[HSE] 4H-SiC (#186), hydrogen–hydrogen defect pair (Hᵢ–Hᵢ), most stable configuration of each charge state (remark: the pair may not be bound; not checked against measurements): ε(0/-2) − E_VBM at ΔV/V = -1.5% (hydrostatic) = 2.818 eV, ε(0/-2) − E_VBM at ΔV/V = +1.5% (hydrostatic) = 2.792 eV, thermodynamic transition level ε(0/-2) relative to the valence band maximum under -2% biaxial strain in the (001) plane = 2.700 eV, thermodynamic transition level ε(0/-2) relative to the valence band maximum under +2% biaxial strain in the (001) plane = 2.708 eV, (0/-2) charge transition level above the VBM at -1% strain under uniaxial stress along [100], most favorable defect orientation = 2.732 eV, (0/-2) charge transition level above the VBM at +1% strain under uniaxial stress along [100], most favorable defect orientation = 2.767 eV